DFT results

We ran r²SCAN on V4Ga3Si5 (P1) and found that its mean separation ⟨d⟩ between silicon and its 8 closest neighbors is 2.650 Å.